First-principles data

| formula | symmetry | system | theory | remark | density of states within about 0.4 eV of the Fermi level [states/eV per atom] |
|---|---|---|---|---|---|
| BaCuP | P63/mmc | neutral Ba vacancy, 24-atom cell | LDA | doubtful: the average over energy may be far from the value at the Fermi level itself, and can even change the other way | 0.276 |